Simulation summary

| crystal | space group | system | method | calculated widest DOS gap near the Fermi level EF [eV] | calculated E_LUMO − E_HOMO [eV] |
|---|---|---|---|---|---|
| K2CuP | Cmcm, No. 63 | neutral P vacancy defect, 32-atom cell | BLYP+D3(BJ) | 1.026 | 0.000 |